SiO2 (amorphous, surface OH: 4.1 nm⁻²), band of the Si-O stretch of OH bonded to Si (the higher in wavenumber of 2 such; one mode per cell) at the reacting site before the step O-H* + O-HfI3* → (O)2HfI2* + HI (earlier: HfI4 binds at O-H and loses I as HI), 1.5 nm² per periodic cell by rev-vdW-DF2 (remark: such values missed their lab check in r2SCAN+rVV10; one small patch, and a learned potential made the glass) → ω_harm 1026 cm⁻¹